Computed values

Task: estimate the DFT-HSE06 result for Cu3AgZn2Si2S8 (space group C2).
Answer: Cu2ZnSiS4–Ag2ZnSiS4 mixing energy (I-4 endmembers as reference) 16.48 meV atom⁻¹

Task: estimate the DFT-PBEsol result for Ti4GaSiC2 (space group P-6m2).
Answer: average DOS within approximately ±0.4 eV of the Fermi level 0.372 states/eV per atom

Q: What does HSEsol give for Tl2ReBr6 (space group C2/m) (remark: not the ground state)?
A: The net spin moment is 0.33 Bohr magnetons per atom.

Q: What does DFT-r2SCAN give for the point defect V_Ag^× (11-fold site) in Ni4Ag3In3 (space group P-3m1) (30-atom cell, from the pure elements)?
A: The defect formation enthalpy ΔH_f is 1.05 eV.